formula & symmetry & functional & net spin moment [μB per atom] \\
\hline
SnPd$_{6}$GeSb & No. 174 & r2SCAN meta-GGA & 0.0 \\